{"formula": "gas-phase reaction MoH2Cp2 + C6H5OH → MoH2(OC6H5)Cp + CpH", "case": "second reactant: a molecular model of a phenolic hydroxyl; surface modeled: an oxidised carbon mask, or a resist", "xc": "ωB97X-D3(BJ)", "length of the reacting Mo–C bond in the first reactant [Å]": 2.22, "first-reactant Mayer bond order for the Mo–C bond that undergoes reaction": 2.41, "atomic charge of Mo in the first reactant from Hirshfeld population analysis [e]": 0.35, "H–O bond length (reacting bond, second reactant) [Å]": 0.96, "Mayer bond order of the reacting H-O bond in the second reactant": 0.96}